According to rev-vdW-DF2, CH₃OH* on Cl-precovered Mo(321), 7.2 Cl nm⁻² (cell cross-section 1.11 nm^2) has a shortest O-Mo distance (adsorbate O, surface Mo) of 2.34 Å, a longest intra-adsorbate C-H bond length of 1.10 Å, a length of the C–O bond in the adsorbed state of 1.47 Å and a length of the O–H bond in the adsorbed state of 1.00 Å.